First-principles data

1. diffusion of interstitial Al along the Σ3(111)[1-10] symmetric tilt grain boundary of RuAl with the CsCl structure: PBEsol (remark: not checked against measurements; the defect's lowest form includes an antisite, and might come apart; a path might leave an antisite behind) minimum migration barrier over directions, relative to the bulk value 1.40 eV, migration barrier in the easiest direction minus the bulk's, plus the segregation energy -2.85 eV
2. diffusion of the Al interstitial or interstitialcy along the Σ7 (321)[-111] symmetric tilt grain boundary in diamond-cubic Si, charge +1: PBEsol (remark: not checked against measurements; no finite-size charge correction; not relaxed in its magnetic state) minimum migration barrier over directions, relative to the bulk value -0.71 eV